First-principles data

* PtNi₂Ag₂O₆ in C2/m, #12: r2SCAN+U sizes of spin moments (with spin-orbit coupling, Ag) 0.17 μB, sizes of spin moments (with spin-orbit coupling, Ni) 1.45 μB, net spin moment (with spin-orbit coupling) 2.04 μB per formula unit
* PaH₂P₂O₆ in P-3m1, #164: r2SCAN+rVV10 sizes of spin moments (with spin-orbit coupling, Pa) 0.75 μB, net spin moment (with spin-orbit coupling) 0.94 μB per formula unit
* Np₃InK₄S₈ in R-3m, #166: r2SCAN+rVV10 sizes of spin moments (with spin-orbit coupling, Np) 3.46 μB, net spin moment (with spin-orbit coupling) 11.50 μB per formula unit
* PuPaN₂Se in I4mm, #107: r2SCAN sizes of spin moments (with spin-orbit coupling, Pu) 4.01 μB, net spin moment (with spin-orbit coupling) 4.82 μB per formula unit
* OsSrLi₂Cl₈ in P-1, #2: r2SCAN+rVV10 sizes of spin moments (with spin-orbit coupling, Os) 1.05 μB
* YbAl3(BO3)4 in R32: r2SCAN sizes of spin moments (with spin-orbit coupling, Yb) 0.86 μB, net spin moment (with spin-orbit coupling) 0.91 μB per formula unit
* Fe₂WB₄ in Immm, #71: r2SCAN sizes of spin moments (with spin-orbit coupling, Fe) 1.83 μB
* CsNaOs2O8 in P-3m1: r2SCAN sizes of spin moments (with spin-orbit coupling, Os) 0.30 μB
* CsPbPuCl6 in C2: r2SCAN+U sizes of spin moments (with spin-orbit coupling, Pu) 4.56 μB, net spin moment (with spin-orbit coupling) 4.85 μB per formula unit
* Bi7Fe3Ti3O21 in Cm: r2SCAN+U sizes of spin moments (with spin-orbit coupling, Fe) 3.87 μB
* Au₆TiMg in C2/m, #12: r2SCAN sizes of spin moments (with spin-orbit coupling, Ti) 0.25 μB
* IrNi₉Cr₂ in P-1, #2: r2SCAN sizes of spin moments (with spin-orbit coupling, Cr) 2.53 μB, net spin moment (with spin-orbit coupling) 4.68 μB per formula unit
* PuTl₃Rb₃Br₈ in R-3m, #166: r2SCAN+U sizes of spin moments (with spin-orbit coupling, Pu) 5.37 μB, net spin moment (with spin-orbit coupling) 5.79 μB per formula unit
* Pt₂Rh₃Co in C2/m, #12: r2SCAN sizes of spin moments (with spin-orbit coupling, Co) 2.28 μB, sizes of spin moments (with spin-orbit coupling, Pt) 0.20 μB
* VFe4Pt in F-43m: r2SCAN sizes of spin moments (with spin-orbit coupling, V) 2.27 μB, sizes of spin moments (with spin-orbit coupling, Fe) 2.70 μB, sizes of spin moments (with spin-orbit coupling, Pt) 0.29 μB, net spin moment (with spin-orbit coupling) 8.14 μB per formula unit
* FeNa₂IO₆ in P2₁/c, #14: r2SCAN sizes of spin moments (with spin-orbit coupling, Fe) 3.87 μB
* Fe₄Hf₅Sc in P4/mmm, #123: r2SCAN sizes of spin moments (with spin-orbit coupling, Sc) 0.68 μB, net spin moment (with spin-orbit coupling) 3.20 μB per formula unit
* CrFr₂I₆ in Fm-3m, #225: r2SCAN+U+rVV10 sizes of spin moments (with spin-orbit coupling, Cr) 3.19 μB
* AgNiTe2 in R-3m: r2SCAN sizes of spin moments (with spin-orbit coupling, Ni) 0.46 μB, net spin moment (with spin-orbit coupling) 0.51 μB per formula unit
* HgTcF5 in C2/c: r2SCAN sizes of spin moments (with spin-orbit coupling, Tc) 1.62 μB
* Ir₂Ni₅Co₂ in P-1, #2: r2SCAN sizes of spin moments (with spin-orbit coupling, Co) 1.98 μB, sizes of spin moments (with spin-orbit coupling, Ni) 0.82 μB, sizes of spin moments (with spin-orbit coupling, Ir) 0.50 μB, net spin moment (with spin-orbit coupling) 8.50 μB per formula unit
* MnCrWTi in F-43m, #216: r2SCAN sizes of spin moments (with spin-orbit coupling, Ti) 0.32 μB, sizes of spin moments (with spin-orbit coupling, W) 0.32 μB, sizes of spin moments (with spin-orbit coupling, Cr) 0.82 μB, sizes of spin moments (with spin-orbit coupling, Mn) 0.80 μB, net spin moment (with spin-orbit coupling) 0.80 μB per formula unit
* Os₂NiBa₃O₉ in P-3m1, #164: r2SCAN+U sizes of spin moments (with spin-orbit coupling, Ni) 1.75 μB, sizes of spin moments (with spin-orbit coupling, Os) 1.13 μB
* FeHf₂B₂ in P4/mbm, #127: r2SCAN sizes of spin moments (with spin-orbit coupling, Fe) 1.00 μB
* PtPd₆Cr₂ in Fmmm, #69: r2SCAN sizes of spin moments (with spin-orbit coupling, Cr) 3.18 μB
* W₂TiMnLi₄O₁₂ in P1, #1: r2SCAN+U sizes of spin moments (with spin-orbit coupling, Mn) 2.55 μB
* Pu₂SrCs₃Br₉ in P-3m1, #164: r2SCAN+U sizes of spin moments (with spin-orbit coupling, Pu) 5.39 μB, net spin moment (with spin-orbit coupling) 11.73 μB per formula unit
* ZrHf₂Ce₃P₆ in C2/m, #12: r2SCAN sizes of spin moments (with spin-orbit coupling, Ce) 0.79 μB, net spin moment (with spin-orbit coupling) 2.62 μB per formula unit
* RhCu₂TeO₆ in P-1, #2: r2SCAN sizes of spin moments (with spin-orbit coupling, Cu) 0.38 μB, net spin moment (with spin-orbit coupling) 0.99 μB per formula unit
* CrMgTlF₆ in Ima2, #46: r2SCAN+U sizes of spin moments (with spin-orbit coupling, Cr) 2.39 μB
* Np₂KCs₂S₇ in I4/mmm, #139: r2SCAN+rVV10 sizes of spin moments (with spin-orbit coupling, Np) 1.81 μB
* TaMoO4 in I41md: r2SCAN+U sizes of spin moments (with spin-orbit coupling, Mo) 0.56 μB, net spin moment (with spin-orbit coupling) 1.00 μB per formula unit